Computed values

Crystal	Space group	Method	Valence-band-edge Rashba constant calculated with r²SCAN [eV Å]	Valley splitting Δv of the valence band edge at the r²SCAN level [meV]
lead hafnium oxide PbHfO3	No. 108	r²SCAN with spin-orbit coupling	0.36	0.000